Calculated properties

Crystal  Symmetry  System  Functional  Result
Ti4CoCu8Al3  P4/mmm  +0.8% biaxial strain in the (001) plane  PBEsol  magnetic moment 0.22 μ_B/atom
Ti₂Al₃Co₃  R-3m, No. 166  lattice fixed to that of Ti₂Al₃Pt₃  PET-OMat-S (machine-learned potential)  bulk modulus B0 61 GPa